rhombohedral HfTaC₂(101̄4) surface [R3̄m]
functional: the study of adsorption in BEEF-vdW (on RPBE's structures)
standard deviation of the hydrogen adsorption energy over the BEEF-vdW ensemble: 0.11 eV

tetragonal Y₄HfN₅(001) surface [I4]
functional: the study of adsorption in BEEF-vdW (on RPBE's structures)
standard deviation of the hydrogen adsorption energy over the BEEF-vdW ensemble: 0.21 eV

1T-titanium ditelluride(0001) surface
functional: the study of adsorption in BEEF-vdW (on RPBE's structures)
standard deviation of the hydrogen adsorption energy over the BEEF-vdW ensemble: 0.07 eV

Hf3Cu4Si4 [Immm], (121) surface, slab: large
functional: the study of adsorption in BEEF-vdW (on RPBE's structures)
standard deviation of the hydrogen adsorption energy over the BEEF-vdW ensemble: 0.06 eV

hexagonal Mo₂Ga₂C(0001) surface [P6₃/mmc]
functional: the study of adsorption in BEEF-vdW (on RPBE's structures)
standard deviation of the hydrogen adsorption energy over the BEEF-vdW ensemble: 0.10 eV
standard deviation of the nitrogen adsorption energy over the BEEF-vdW ensemble: 0.27 eV
BEEF-vdW error estimate for the adsorption energy of hydrogen relative to that of nitrogen: 0.19 eV

trigonal V₂Mn₃Ga(112̄0) surface [P3̄m1], slab: large
functional: the study of adsorption in BEEF-vdW (on RPBE's structures)
standard deviation of the hydrogen adsorption energy over the BEEF-vdW ensemble: 0.06 eV

hexagonal Ti₂CSb(0001) surface [P6₃/mmc]
functional: the study of adsorption in BEEF-vdW (on RPBE's structures)
standard deviation of the hydrogen adsorption energy over the BEEF-vdW ensemble: 0.13 eV
standard deviation σ_BEEF of the binding energy of adsorbed OH: 0.35 eV
σ_BEEF-vdW(ΔE_ads(H) − ΔE_ads(OH)): 0.25 eV

cubic Au₂ZrAl(110) surface [Fm3̄m]
functional: the study of adsorption in BEEF-vdW (on RPBE's structures)
standard deviation of the hydrogen adsorption energy over the BEEF-vdW ensemble: 0.08 eV
standard deviation σ_BEEF of the binding energy of adsorbed CO: 0.12 eV
σ_BEEF-vdW(ΔE_ads(H) − ΔE_ads(CO)): 0.11 eV

hexagonal NdZnGa(101̄2) surface [P6₃mc]
functional: the study of adsorption in BEEF-vdW (on RPBE's structures)
standard deviation of the hydrogen adsorption energy over the BEEF-vdW ensemble: 0.07 eV
standard deviation σ_BEEF of the binding energy of adsorbed CO: 0.19 eV
σ_BEEF-vdW(ΔE_ads(H) − ΔE_ads(CO)): 0.14 eV

orthorhombic Fe₇Co₄Ga(100) surface [Cmmm], slab: large
functional: the study of adsorption in BEEF-vdW (on RPBE's structures)
standard deviation of the hydrogen adsorption energy over the BEEF-vdW ensemble: 0.07 eV
standard deviation of the chlorine adsorption energy over the BEEF-vdW ensemble: 0.13 eV
BEEF-vdW error estimate for the adsorption energy of hydrogen relative to that of chlorine: 0.14 eV

cubic MgZnSn(110) surface [F4̄3m]
functional: the study of adsorption in BEEF-vdW (on RPBE's structures)
standard deviation of the hydrogen adsorption energy over the BEEF-vdW ensemble: 0.07 eV
standard deviation σ_BEEF of the binding energy of adsorbed CO: 0.11 eV
σ_BEEF-vdW(ΔE_ads(H) − ΔE_ads(CO)): 0.09 eV

Pd6Au5As [Immm], (123) surface
functional: the study of adsorption in BEEF-vdW (on RPBE's structures)
standard deviation of the hydrogen adsorption energy over the BEEF-vdW ensemble: 0.10 eV
standard deviation σ_BEEF of the binding energy of adsorbed OOH: 0.38 eV
σ_BEEF-vdW(ΔE_ads(H) − ΔE_ads(OOH)): 0.35 eV

orthorhombic molybdenum nickel boride(112) surface
functional: the study of adsorption in BEEF-vdW (on RPBE's structures)
standard deviation of the hydrogen adsorption energy over the BEEF-vdW ensemble: 0.07 eV

orthorhombic Au₆CdIn(100) surface [Amm2], slab: large
functional: the study of adsorption in BEEF-vdW (on RPBE's structures)
standard deviation of the hydrogen adsorption energy over the BEEF-vdW ensemble: 0.15 eV
standard deviation of the oxygen adsorption energy over the BEEF-vdW ensemble: 0.28 eV
BEEF-vdW error estimate for the adsorption energy of hydrogen relative to that of oxygen: 0.25 eV

orthorhombic MgPd₂(210) surface [Pnma]
functional: the study of adsorption in BEEF-vdW (on RPBE's structures)
standard deviation of the hydrogen adsorption energy over the BEEF-vdW ensemble: 0.12 eV
standard deviation σ_BEEF of the binding energy of adsorbed CO: 0.22 eV
σ_BEEF-vdW(ΔE_ads(H) − ΔE_ads(CO)): 0.14 eV

W2Al [P42/mnm], (001) surface
functional: the study of adsorption in BEEF-vdW (on RPBE's structures)
standard deviation of the hydrogen adsorption energy over the BEEF-vdW ensemble: 0.06 eV

B1 neodymium monotelluride(100) surface
functional: the study of adsorption in BEEF-vdW (on RPBE's structures)
standard deviation of the hydrogen adsorption energy over the BEEF-vdW ensemble: 0.14 eV

orthorhombic CoPd₂Te₂(010) surface [Ibam]
functional: the study of adsorption in BEEF-vdW (on RPBE's structures)
standard deviation of the hydrogen adsorption energy over the BEEF-vdW ensemble: 0.09 eV
standard deviation of the sulfur adsorption energy over the BEEF-vdW ensemble: 0.12 eV
BEEF-vdW error estimate for the adsorption energy of hydrogen relative to that of sulfur: 0.09 eV

orthorhombic NbSi(111) surface [Cmcm]
functional: the study of adsorption in BEEF-vdW (on RPBE's structures)
standard deviation of the hydrogen adsorption energy over the BEEF-vdW ensemble: 0.07 eV
standard deviation of the nitrogen adsorption energy over the BEEF-vdW ensemble: 0.26 eV
BEEF-vdW error estimate for the adsorption energy of hydrogen relative to that of nitrogen: 0.26 eV

tetragonal LaCo₂Ge₂(001) surface [I4/mmm]
functional: the study of adsorption in BEEF-vdW (on RPBE's structures)
standard deviation of the hydrogen adsorption energy over the BEEF-vdW ensemble: 0.08 eV

rhombohedral ZrB (zirconium monoboride) [R3̄m], (0001) facet
functional: the study of adsorption in BEEF-vdW (on RPBE's structures)
standard deviation of the hydrogen adsorption energy over the BEEF-vdW ensemble: 0.09 eV
standard deviation σ_BEEF of the binding energy of adsorbed OH: 0.30 eV
σ_BEEF-vdW(ΔE_ads(H) − ΔE_ads(OH)): 0.23 eV

monoclinic Ti₃ON(131) surface [C2/m], slab: large
functional: the study of adsorption in BEEF-vdW (on RPBE's structures)
standard deviation of the hydrogen adsorption energy over the BEEF-vdW ensemble: 0.13 eV

CuSi [Immm], (001) surface
functional: the study of adsorption in BEEF-vdW (on RPBE's structures)
standard deviation of the hydrogen adsorption energy over the BEEF-vdW ensemble: 0.35 eV
standard deviation of the sulfur adsorption energy over the BEEF-vdW ensemble: 0.09 eV
BEEF-vdW error estimate for the adsorption energy of hydrogen relative to that of sulfur: 0.35 eV

tetragonal TiPt₈(301) surface [I4/mmm]
functional: the study of adsorption in BEEF-vdW (on RPBE's structures)
standard deviation of the hydrogen adsorption energy over the BEEF-vdW ensemble: 0.07 eV
standard deviation of the sulfur adsorption energy over the BEEF-vdW ensemble: 0.24 eV
BEEF-vdW error estimate for the adsorption energy of hydrogen relative to that of sulfur: 0.23 eV

spinel CuRh₂S₄(100) surface
functional: the study of adsorption in BEEF-vdW (on RPBE's structures)
standard deviation of the hydrogen adsorption energy over the BEEF-vdW ensemble: 0.11 eV
standard deviation of the sulfur adsorption energy over the BEEF-vdW ensemble: 0.09 eV
BEEF-vdW error estimate for the adsorption energy of hydrogen relative to that of sulfur: 0.11 eV

monoclinic Zr₈C₄N₃(201̄) surface [C2/m]
functional: the study of adsorption in BEEF-vdW (on RPBE's structures)
standard deviation of the hydrogen adsorption energy over the BEEF-vdW ensemble: 0.14 eV

Nb2C [P-3m1], (01-11) surface
functional: the study of adsorption in BEEF-vdW (on RPBE's structures)
standard deviation of the hydrogen adsorption energy over the BEEF-vdW ensemble: 0.07 eV
standard deviation σ_BEEF of the binding energy of adsorbed OH: 0.28 eV
σ_BEEF-vdW(ΔE_ads(H) − ΔE_ads(OH)): 0.23 eV

tetragonal La₃Ta₂P₂N₄(001) surface [I4/mmm]
functional: the study of adsorption in BEEF-vdW (on RPBE's structures)
standard deviation of the hydrogen adsorption energy over the BEEF-vdW ensemble: 0.05 eV

tetragonal Fe₂Al₃(001) surface [I4/mmm]
functional: the study of adsorption in BEEF-vdW (on RPBE's structures)
standard deviation of the hydrogen adsorption energy over the BEEF-vdW ensemble: 0.14 eV
standard deviation of the nitrogen adsorption energy over the BEEF-vdW ensemble: 0.29 eV
BEEF-vdW error estimate for the adsorption energy of hydrogen relative to that of nitrogen: 0.24 eV

tetragonal La₂Te(001) surface [I4/mmm]
functional: the study of adsorption in BEEF-vdW (on RPBE's structures)
standard deviation of the hydrogen adsorption energy over the BEEF-vdW ensemble: 0.17 eV
standard deviation of the sulfur adsorption energy over the BEEF-vdW ensemble: 0.24 eV
BEEF-vdW error estimate for the adsorption energy of hydrogen relative to that of sulfur: 0.15 eV

HfZn4 [I4/m], (110) surface, slab: large
functional: the study of adsorption in BEEF-vdW (on RPBE's structures)
standard deviation of the hydrogen adsorption energy over the BEEF-vdW ensemble: 0.07 eV
standard deviation of the nitrogen adsorption energy over the BEEF-vdW ensemble: 0.45 eV
BEEF-vdW error estimate for the adsorption energy of hydrogen relative to that of nitrogen: 0.42 eV

tetragonal Nb₄NiSi(211) surface [P4/mcc]
functional: the study of adsorption in BEEF-vdW (on RPBE's structures)
standard deviation of the hydrogen adsorption energy over the BEEF-vdW ensemble: 0.06 eV